formula  space group  theory  result
Ni3Ge2S2  R-3m  DFT (r2SCAN)  elastic constant (C11) 120 GPa; elastic constant (C12) 61.8 GPa; elastic constant (C13) 68.3 GPa; elastic constant (C33) 202 GPa; elastic constant (C44) 52.3 GPa; elastic constant (C14) -9.6 GPa
Ag3Pd2  P4/mmm  DFT (r2SCAN)  unscreened plasma energy of free electrons 6.00 eV; least unscreened plasma energy over polarisations 5.94 eV; plasmonic quality −ε1/ε2 at 633 nm 0.54; sunlight absorbed by an opaque piece 34 %; daylight through a 10 nm film 31 %; width of hyperbolic range 0.00 eV
Bi2Pd7Se2  C2/m  DFT (r2SCAN)  states at the Fermi level 0.38 per eV per atom
MnHg3O2F6  P-3m1  r2SCAN+U+rVV10  sizes of spin moments (with spin-orbit coupling, Mn) 2.52 μB
ULa3Rb3Se8  R-3m  r2SCAN+rVV10  hole mass (in the ab plane) 13 m_e
Pb4Te3S  P4/mmm  r2SCAN+rVV10  distance to the next valence band 0.09 eV
Ga2IrNi3  P2/m  DFT (r2SCAN)  states at Fermi level with spin-orbit coupling 0.69 per eV per atom
ZnBa2AsP  Pmmn  r2SCAN+rVV10  hole mass (along a) 0.14 m_e; hole mass (along b) 1.4 m_e; hole mass (along c) 5.8 m_e
PdSrSi2  Cmcm  DFT (r2SCAN)  shear modulus 40.3 GPa; Young's modulus 105 GPa; Poisson ratio 0.30; density 5.17 g/cm³; hydrostatic bulk modulus 84.4 GPa; universal anisotropy index 0.31
BiSnRh2  Pmc21  DFT (r2SCAN)  mean Bader charge (Rh) -0.55 e; mean Bader charge (Sn) 0.64 e; mean Bader charge (Bi) 0.46 e
RhBaCsF6  F-43m  DFT (r2SCAN)  distance to the next valence band 0.00 eV
AuPtV6  Pm-3  DFT (r2SCAN)  permittivity at 633 nm (ε1) -6.1; permittivity at 633 nm (ε2) 37
Ag2CeSe3  P21/m  r2SCAN+rVV10  nearest neighbours (Ag–Se) 2.64 Å; nearest neighbours (Ce–Se) 2.80 Å
Rb3Ge2TaO8  P-3m1  DFT (r2SCAN)  formation energy -2.2 eV/atom
Pt2Ir3La8  P-1  DFT (r2SCAN)  formation energy -0.8 eV/atom
C9H14O4S  P-1  r2SCAN+rVV10  field gradient Vzz (S) 7.38 ×10²¹ V/m²; field gradient's asymmetry (S) 0.15; quadrupole coupling size (S) 12.4 MHz; highest NQR line (S) 6.22 MHz
CaMnP2O8  C2/m  hybrid DFT (HSE06)  calculated least direct gap 3.11 eV
C6H14N8O4  P21/c  r2SCAN+rVV10  distance to the next valence band 0.00 eV
GaFeLa  C2/m  DFT (r2SCAN)  nearest neighbours (Fe–Fe) 2.47 Å; nearest neighbours (Fe–Ga) 2.49 Å; nearest neighbours (La–Fe) 2.74 Å
Y5Ge3  I4/mcm  DFT (r2SCAN)  resistivity times mean free path along worst axis 43.4 ×10⁻¹⁶ Ω m²; spin polarisation of current 11 %
ZnNb2Ti  P4mm  DFT (r2SCAN)  nearest neighbours (Nb–Nb) 2.78 Å; nearest neighbours (Ti–Zn) 2.78 Å
Ag3As2O8  P1  DFT (r2SCAN)  hole mass (at 9° from a) 2.7 m_e; hole mass (at 8° from c) 3.1 m_e; hole mass (at 11° from the normal to the ac plane) 7.4 m_e
GaCuCoMn  F-43m  DFT (r2SCAN)  states at the Fermi level per eV per atom of its element (Mn 3d) 0.40; states at the Fermi level per eV per atom of its element (Co 3d) 0.46; states at the Fermi level per eV per atom of its element (Cu 3d) 0.13; states at the Fermi level per eV per atom of its element (Ga 4s) 0.051; states at the Fermi level per eV per atom of its element (Ga 4p) 0.26
CuAgF3  I4/mmm  hybrid DFT (HSE06)  calculated least direct gap 2.73 eV
Na3H2I  Immm  DFT (r2SCAN)  electron mass (along a) 0.42 m_e; electron mass (along b) 0.46 m_e; electron mass (along c) 0.57 m_e
GaEu3Na3Sb4  P63mc  r2SCAN+rVV10  magnetisation 0.72 T; spin polarisation at Fermi level 88 %
MoCs2SCl5  I4mm  r2SCAN+U+rVV10  volume 29 Å³/atom
Mn2Zr2Ge2C  I4/mmm  DFT (r2SCAN)  magnetic moment 0.0 μB/atom
VPuCl5  P21/m  r2SCAN+U+rVV10  hole mass (along b) 3.1 m_e
CdLaB5O10  P21/c  DFT (r2SCAN)  electron effective mass 6.10 m_e
PtPdS2  Pmmm  DFT (r2SCAN)  field gradient Vzz (S) -3.11 ×10²¹ V/m²; field gradient's asymmetry (S) 0.99; quadrupole coupling size (S) 5.21 MHz; highest NQR line (S) 3.00 MHz
PtTeIBr  P21/m  hybrid DFT (HSE06)  calculated least direct gap 1.10 eV; calculated band gap with spin-orbit coupling 0.29 eV; calculated least direct gap with spin-orbit coupling 1.05 eV